Calculated properties

We ran PBEsol on HSE06 geometries on interstitial H (charge -1; 2.9 Å into the amorphous Al2O3 from the interface at the Si face (0001) of 4H-SiC; nearest its centre are H at 0.0 Å, Al at 1.5 Å and Al at 1.9 Å) in a stack of 4H-SiC(0001)/Al2O3 interface structure (remark: atoms' shifts narrowly missed their lab check; one small model of the interface; includes a wider rearrangement of the stack) and found that its defect-induced initial-state O 1s core-level shift for one atom 3.6 Å from the defect center is -0.38 eV.